Computed values

| formula | symmetry | functional | result |
|---|---|---|---|
| Ca2OSc2Si2 | #139 | r²SCAN | λ at the reflectance dip 540 nm; reflectance at the dip minimum 36 % |
| PbS3 | P21/m | r²SCAN+rVV10 shifted to the HSE06 gap | refractive index along the b axis at 589 nm 3.37; RI at 589 nm (5° from the c axis) 3.42; refractive index nearly perpendicular to (100) at a wavelength of 589 nm 3.59 |
| Br6ISTi3 | #156 | r²SCAN+U+rVV10 shifted to the HSE06 gap | RI (long-wavelength limit) 2.22; ε_∞ 4.92; refractive index at a wavelength of 589 nm 2.46; Δn (long-wavelength limit) 0.151; double refraction for 589 nm light 0.342; threshold energy for direct absorption of 1 per micrometer 2.17 eV |
| NbNi6W | #25 | r²SCAN | Re ε_r at 633 nm wavelength 11; dielectric loss factor ε″ at 633 nm wavelength 37 |
| B6Fe2Sr | #71 | r²SCAN | intraband plasma frequency 1.88 eV; rms Fermi velocity ⟨v_F²⟩^(1/2) 2.42 ×10⁵ m/s; ρ·λ 36.1 ×10⁻¹⁶ Ω m²; min. plasma freq. 1.74 eV; maximum plasma frequency 2.07 eV; product of resistivity and electron mean free path along the most favourable axis 29.3 ×10⁻¹⁶ Ω m² |
| CP3Sc8Te4 | #166 | r²SCAN | zz component of the C electric-field-gradient tensor in its principal axis system 0.06 ×10²¹ V/m²; η_Q(C) 0.00; zz component of the P electric-field-gradient tensor in its principal axis system -0.45 ×10²¹ V/m²; η_Q(P) 0.91 |
| AgAuO2 | #98 | r²SCAN | solar absorptivity of the opaque material 67 %; luminous transmittance of a 10 nm thick film 68 %; spectral extent of optical hyperbolicity 0.00 eV; mean imaginary part of the interband dielectric function from 800 to 2500 nm 15 |
| Ga6Ti5V | #71 | r²SCAN | DOS(E_F) 0.47 per eV per atom |